First-principles data

formula, symmetry, system, functional, remark, result
ordered In0.5Al0.5N, P3m1, under uniaxial strain of +3% in the [0001] direction, DFT-PBE, doubtful, mean electronic dielectric constant ε∞ 7.362
Al4AsPSb2, Pm, under 1.5 GPa pressure, DFT-PBE, doubtful, mean electronic dielectric constant ε∞ 10.63; orientationally averaged refractive index in the long-wavelength limit 3.261